Calculated properties

NaZr$_2$N$_3$ in Immm, No. 71 by PBEsol => calculated minimum direct band gap 1.03 eV
Y2ZrN3 in P-3m1, (10-12) surface by r2SCAN => vacuum work function 1.74 eV